| Formula | System | Method | Remark | Result |
|---|---|---|---|---|
| a-SiO₂, surface OH number density = 4.1 per nm² | etch step (*O)3Si(OH) + HF(g) → (*O)3SiF + H2O(g) (HF replacing OH), 1.45 nm² cell, Si site starting with 1.60, 1.63, 1.64 and 1.64 Å bonds to O | rev-vdW-DF2//r2SCAN+rVV10 | not checked against measurements; one patch of a glass that a learned potential made; one site of one small amorphous model; the surface is metastable, as it has a lower form | initial-state adsorption energy E_ads (negative values indicate binding) -0.56 eV |
| H-terminated Ge(100)-(2×1) with one H per dimer atom | reaction Ge-H* + MgCp2 → Ge-C5H5* + MgH(C5H5) (ligand's swap with surface hydrogen), 1.28 nm² supercell | r2SCAN+rVV10 | not checked against measurements | binding energy before reaction (negative if bound) -0.51 eV; net reaction energy including product desorption, from separated reactants to separated products 1.34 eV; energy change from the separated reactants to the separated products, at the energetically preferred site found 1.27 eV; reaction energy to the adsorbed product state, referenced to the separated reactants, before desorption 0.79 eV; desorption energy of the gaseous product 0.55 eV |
| F-terminated Si(100)-(2×1) (one F per dimer atom) | etch step (*Si)2(*SiF)SnF + HF(g) → (*Si)2SnF2 + *SiHF (HF breaking the Sn-Si dimer bond; Sn in place of the reacting Si atom), cell area 1.18 nm² | rev-vdW-DF2//r2SCAN+rVV10 | not checked against measurements | binding energy of the reactant to the surface (negative if bound) -0.60 eV |
| β-Si₃N₄(0001) slab covered with 6.0 F/nm² and 6.0 NH/nm² | etch step (*N)SiF3 + CH3F(g) → *N(CH3) + SiF4(g) (CH3F breaking the last Si-N back bond; once the site has reacted with 2 HF), cell area 1.50 nm² | r2SCAN+rVV10 | not checked against measurements | binding energy of the reactant to the surface (negative if bound) -0.45 eV; reaction energy ΔEr (free reactants → free products) -0.73 eV; E(adsorbed products) − E(separated reactants) -1.11 eV; desorption energy of the gas-phase product 0.38 eV |